DFT results

Formula, Space group, Method, Average bond length from Cd to its 10 closest atoms [Å]
Cd5ZnRu, Immm, r2SCAN, 2.902
Au4Cd2Mg2Ba3, Imm2, r2SCAN, 3.224